{"formula": "monoclinic Te4O4Se3S", "sg": "Cm, #8", "xc": "rVV10", "directionally averaged hole effective mass (harmonic mean) [m₀]": 0.636, "highest Γ-point phonon frequency of the simulation cell [cm⁻¹]": 556.7, "alloy formation enthalpy from the P21/m parent compounds TeOSe and TeOS [meV per atom]": 1.350}
{"formula": "tetragonal KNaZnTe2", "sg": "I-4m2, #119", "xc": "vdW-DF3-opt1", "directionally averaged hole effective mass (harmonic mean) [m₀]": 0.523, "Voigt–Reuss–Hill shear modulus [GPa]": 8.25, "modulus of elasticity (Hill average) [GPa]": 22.04, "C11 [GPa]": 44.49, "C12 [GPa]": 13.39}
{"formula": "monoclinic K2InI5", "sg": "C2, #5", "xc": "PBEsol", "remark": "doubtful", "directionally averaged hole effective mass (harmonic mean) [m₀]": 1.655}
{"formula": "monoclinic BaSr3Ca2S6", "sg": "Cm, #8", "xc": "PBEsol", "directionally averaged hole effective mass (harmonic mean) [m₀]": 0.504, "Voigt–Reuss–Hill shear modulus [GPa]": 33.93, "modulus of elasticity (Hill average) [GPa]": 84.17, "highest Γ-point phonon frequency of the simulation cell [cm⁻¹]": 285.1, "alloy formation enthalpy from the P-3m1 parent compounds Ba2CaS3 and Sr2CaS3 [meV per atom]": 6.969, "Poisson's ratio (Hill)": 0.240}
{"formula": "rhombohedral InAl3BAs5", "sg": "R3m, #160", "xc": "HSE06", "remark": "doubtful: the gap is so narrow that the bands may be inverted", "directionally averaged hole effective mass (harmonic mean) [m₀]": 0.229}
{"formula": "orthorhombic ordered NaBeAs0.75P0.25", "sg": "Imm2, #44", "xc": "PBEsol", "directionally averaged hole effective mass (harmonic mean) [m₀]": 0.341, "Voigt–Reuss–Hill shear modulus [GPa]": 36.41, "modulus of elasticity (Hill average) [GPa]": 87.23, "highest Γ-point phonon frequency of the simulation cell [cm⁻¹]": 629.1, "alloy formation enthalpy from the P63/mmc parent compounds NaBeP and NaBeAs [meV per atom]": 3.178, "Poisson's ratio (Hill)": 0.198}
{"formula": "tetragonal CaZnSi2N4", "sg": "I-4, #82", "xc": "vdW-DF", "remark": "doubtful", "directionally averaged hole effective mass (harmonic mean) [m₀]": 2.843}
{"formula": "tetragonal Sr2CaO2ClBr", "sg": "I4mm, #107", "xc": "MS1", "remark": "doubtful", "directionally averaged hole effective mass (harmonic mean) [m₀]": 1.080}
{"formula": "tetragonal Ca4PbTe5", "sg": "I4/mmm, #139", "xc": "PBEsol", "directionally averaged hole effective mass (harmonic mean) [m₀]": 0.162, "Voigt–Reuss–Hill shear modulus [GPa]": 24.86, "modulus of elasticity (Hill average) [GPa]": 62.19, "C11 [GPa]": 73.95, "C12 [GPa]": 38.64}
{"formula": "orthorhombic lanthanum tungsten nitride", "sg": "Pmc21, #26", "xc": "mTASK", "directionally averaged hole effective mass (harmonic mean) [m₀]": 0.722}
{"formula": "monoclinic ordered In0.25Al0.75Sb0.25As0.75", "sg": "Pm, #6", "xc": "TASK", "directionally averaged hole effective mass (harmonic mean) [m₀]": 0.307}
{"formula": "monoclinic Ag2MgSnS3Se", "sg": "Cm, #8", "xc": "PBEsol", "remark": "doubtful: the gap is so narrow that the bands may be inverted", "directionally averaged hole effective mass (harmonic mean) [m₀]": 0.205}
{"formula": "orthorhombic Cs2SI3ClBr2", "sg": "Fmm2, #42", "xc": "r2SCAN", "directionally averaged hole effective mass (harmonic mean) [m₀]": 0.883, "highest Γ-point phonon frequency of the simulation cell [cm⁻¹]": 278.9, "alloy formation enthalpy from the I4/mmm parent compounds Cs2SCl4Br2 and Cs2SI4Br2 [meV per atom]": 11.52}
{"formula": "rhombohedral ordered CdS0.2Se0.8", "sg": "R3m, #160", "xc": "BLYP+U", "directionally averaged hole effective mass (harmonic mean) [m₀]": 0.129}
{"formula": "triclinic ZnInGaS3Te", "sg": "P1, #1", "xc": "PBEsol", "directionally averaged hole effective mass (harmonic mean) [m₀]": 0.362, "Voigt–Reuss–Hill shear modulus [GPa]": 21.38, "modulus of elasticity (Hill average) [GPa]": 54.42, "highest Γ-point phonon frequency of the simulation cell [cm⁻¹]": 331.1, "Poisson's ratio (Hill)": 0.273, "isotropic aggregate VP [km s⁻¹]": 3.866}
{"formula": "tetragonal Cd3Be2SeTe4", "sg": "I-4m2, #119", "xc": "r2SCAN", "directionally averaged hole effective mass (harmonic mean) [m₀]": 0.282}
{"formula": "monoclinic K2SnCl2I4", "sg": "C2/m, #12", "xc": "r2SCAN+D3(BJ)-ATM", "directionally averaged hole effective mass (harmonic mean) [m₀]": 0.860}
{"formula": "tetragonal Cu2MnSiSe4", "sg": "I-42m, #121", "xc": "TASK", "directionally averaged hole effective mass (harmonic mean) [m₀]": 0.462, "highest spin moment of any atom [μ_B]": 4.461}
{"formula": "monoclinic AgCdAlS3", "sg": "Cm, #8", "xc": "PBEsol", "remark": "doubtful", "directionally averaged hole effective mass (harmonic mean) [m₀]": 1.090}
{"formula": "triclinic Sc2AsPS8", "sg": "P1, #1", "xc": "r2SCAN+D3(BJ)-ATM", "directionally averaged hole effective mass (harmonic mean) [m₀]": 1.479, "alloy formation enthalpy from the P-1 parent compounds ScPS4 and ScAsS4 [meV per atom]": 2.303}
{"formula": "tetragonal ordered Sc0.875Ga0.125N", "sg": "P4/mmm, #123", "xc": "r2SCAN", "directionally averaged hole effective mass (harmonic mean) [m₀]": 0.363}
{"formula": "tetragonal ZnPb4Se2Te3", "sg": "I-4m2, #119", "xc": "LDA", "directionally averaged hole effective mass (harmonic mean) [m₀]": 0.529}
{"formula": "orthorhombic ordered NaLi2As0.5Sb0.5", "sg": "Pmm2, #25", "xc": "TASK", "directionally averaged hole effective mass (harmonic mean) [m₀]": 0.458}
{"formula": "YBO2S", "sg": "Cmc21", "xc": "PBEsol", "remark": "doubtful", "directionally averaged hole effective mass (harmonic mean) [m₀]": 0.610}
{"formula": "NaBaAgGeSe4", "sg": "I-4", "xc": "TM", "directionally averaged hole effective mass (harmonic mean) [m₀]": 1.177}
{"formula": "orthorhombic KLiSe", "sg": "Pnma, #62", "xc": "WC", "directionally averaged hole effective mass (harmonic mean) [m₀]": 0.733}
{"formula": "orthorhombic SrSc2S2Se2", "sg": "Cccm, #66", "xc": "vdW-DF3-opt1", "directionally averaged hole effective mass (harmonic mean) [m₀]": 1.362}
{"formula": "BaTiF6", "sg": "Cmme", "xc": "SCAN+rVV10", "remark": "doubtful", "directionally averaged hole effective mass (harmonic mean) [m₀]": 2.107}
{"formula": "monoclinic ordered Cs0.5K0.5BiO2", "sg": "C2, #5", "xc": "HLE16", "directionally averaged hole effective mass (harmonic mean) [m₀]": 2.700}
{"formula": "triclinic ZrSe2Cl2", "sg": "P-1, #2", "xc": "rVV10", "remark": "doubtful", "directionally averaged hole effective mass (harmonic mean) [m₀]": 1.847}
{"formula": "Cd2PbS2Te", "sg": "Imm2", "xc": "mBEEF", "directionally averaged hole effective mass (harmonic mean) [m₀]": 0.913}
{"formula": "trigonal CaBeSbH", "sg": "P3m1, #156", "xc": "PBEsol", "directionally averaged hole effective mass (harmonic mean) [m₀]": 0.612}